Calculated properties

Formula  Space group  Case  Method  Remark  Result
4H-SiC  -  H–B complex (H_i–B_C), in its lowest form at each charge  HSE06  the pair may not be bound; not checked against measurements  change in defect formation energy at -1.5% volumetric strain under hydrostatic deformation, charge state -2, Fermi level at the VBM 182 meV; change in defect formation energy at +1.5% volumetric strain under hydrostatic deformation, charge state -2, Fermi level at the VBM -182 meV; ΔE_form (-2% biaxial strain, (001) plane, q = -2, E_F at VBM) 199 meV; ΔE_form (+2% biaxial strain, (001) plane, q = -2, E_F at VBM) -573 meV; change in defect formation energy at -1% strain under uniaxial stress along [100] for charge state -2, most favorable orientation, Fermi level at the VBM -78 meV; change in defect formation energy at +1% strain under uniaxial stress along [100] for charge state -2, most favorable orientation, Fermi level at the VBM -154 meV
monoclinic HfO2  P21/c  C on O's site next to N on O's site, in its lowest form at each charge  HSE06  not checked against measurements  change in defect formation energy at -1.5% volumetric strain under hydrostatic deformation, charge state +1, Fermi level at the VBM 18 meV; change in defect formation energy at +1.5% volumetric strain under hydrostatic deformation, charge state +1, Fermi level at the VBM -31 meV; ΔE_form (-2% biaxial strain, (001) plane, q = +1, E_F at VBM) -141 meV; ΔE_form (+2% biaxial strain, (001) plane, q = +1, E_F at VBM) 67 meV; ΔE^f (q = +1, E_F = E_v, σ ∥ [100], ε = -1%) 7 meV; ΔE^f (q = +1, E_F = E_v, σ ∥ [100], ε = +1%) -11 meV
diamond cubic Si  Fd-3m  interstitial Nb, in its lowest form at each charge  HSE06  the spin is unsure  change in defect formation energy at -1.5% volumetric strain under hydrostatic deformation, charge state +1, Fermi level at the VBM 91 meV; change in defect formation energy at +1.5% volumetric strain under hydrostatic deformation, charge state +1, Fermi level at the VBM -86 meV; E_f(ε) − E_f(0) for charge state q = +1 with E_F at the VBM, biaxial strain ε = -2% in the (001) plane, most favorable orientation 230 meV; E_f(ε) − E_f(0) for charge state q = +1 with E_F at the VBM, biaxial strain ε = +2% in the (001) plane, most favorable orientation 8 meV; change in defect formation energy at -1% strain under uniaxial stress along [110] for charge state +1, most favorable orientation, Fermi level at the VBM 106 meV; change in defect formation energy at +1% strain under uniaxial stress along [110] for charge state +1, most favorable orientation, Fermi level at the VBM 2 meV
HfZrO4  Pc  Si on the Hf site, an ordered alloy, in its lowest form at each charge  HSE06  the supercell may bias an open shell's anisotropy; not checked against measurements  change in defect formation energy at -1.5% volumetric strain under hydrostatic deformation, charge state +1, Fermi level at the VBM 121 meV; change in defect formation energy at +1.5% volumetric strain under hydrostatic deformation, charge state +1, Fermi level at the VBM -131 meV; ΔE_form (-2% biaxial strain, (001) plane, q = +1, E_F at VBM) 160 meV; ΔE_form (+2% biaxial strain, (001) plane, q = +1, E_F at VBM) -257 meV; ΔE^f (q = +1, E_F = E_v, σ ∥ [100], ε = -1%) 56 meV; ΔE^f (q = +1, E_F = E_v, σ ∥ [100], ε = +1%) -65 meV
cubic diamond (C)  -  substitutional Se impurity, in its lowest form at each charge  HSE06  -  ΔE_f (q = 0) at a hydrostatic volume change ΔV/V_0 = -1.5% 572 meV; ΔE_f (q = 0) at a hydrostatic volume change ΔV/V_0 = +1.5% -559 meV; change in defect formation energy at -2% biaxial strain in the (001) plane, most favorable orientation, charge state 0 1208 meV; change in defect formation energy at +2% biaxial strain in the (001) plane, most favorable orientation, charge state 0 -1791 meV; ΔE_form (-1% strain, uniaxial stress ∥ [110], q = 0, most stable orientation) 208 meV
w-AlN  -  Ge–C complex (Ge_Al–C_N), in its lowest form at each charge  HSE06  not checked against measurements  change in defect formation energy at -1.5% volumetric strain under hydrostatic deformation, charge state -2, Fermi level at the VBM 242 meV; change in defect formation energy at +1.5% volumetric strain under hydrostatic deformation, charge state -2, Fermi level at the VBM -245 meV; ΔE_form (-2% biaxial strain, (001) plane, q = -2, E_F at VBM) 619 meV; ΔE_form (+2% biaxial strain, (001) plane, q = -2, E_F at VBM) -690 meV; change in defect formation energy at -1% strain under uniaxial stress along [100] for charge state -2, most favorable orientation, Fermi level at the VBM 114 meV; change in defect formation energy at +1% strain under uniaxial stress along [100] for charge state -2, most favorable orientation, Fermi level at the VBM -142 meV
theta-Al2O3  C2/m  H–H complex (H_i–H_i), in its lowest form at each charge  HSE06  not checked against measurements  ΔE_f (q = 0) at a hydrostatic volume change ΔV/V_0 = -1.5% 119 meV; ΔE_f (q = 0) at a hydrostatic volume change ΔV/V_0 = +1.5% -114 meV; change in defect formation energy at -2% biaxial strain in the (001) plane for charge state 0 274 meV; change in defect formation energy at +2% biaxial strain in the (001) plane for charge state 0 -224 meV; change in defect formation energy at -1% strain under uniaxial stress along [100], charge state 0 71 meV; change in defect formation energy at +1% strain under uniaxial stress along [100], charge state 0 -64 meV
monoclinic ZrO2  P2_1/c  Sn on the Zr site, in its lowest form at each charge  HSE06  not checked against measurements  change in defect formation energy at -1.5% volumetric strain under hydrostatic deformation, charge state -2, Fermi level at the VBM 272 meV; change in defect formation energy at +1.5% volumetric strain under hydrostatic deformation, charge state -2, Fermi level at the VBM -253 meV; ΔE_form (-2% biaxial strain, (001) plane, q = -2, E_F at VBM) 534 meV; ΔE_form (+2% biaxial strain, (001) plane, q = -2, E_F at VBM) -550 meV; ΔE^f (q = -2, E_F = E_v, σ ∥ [100], ε = -1%) 147 meV; ΔE^f (q = -2, E_F = E_v, σ ∥ [100], ε = +1%) -152 meV